compound  case  theory  remark  atomic spin population (Voronoi partitioning) [electrons]
4H-carborundum  antisite Si on the C sublattice next to O in an interstitial position (Si(C)–O(i)), 4H polytype, charge -1, spin 1/2, on the hexagonal site of C, about Cs symmetry, nucleus: Si with 3 C at 1.86 to 1.89 Å and 1 Si at 2.22 Å, 2.22 Å from the atom with the most spin  PBEsol on HSE06 geometries  this charge is never the stable one  0.168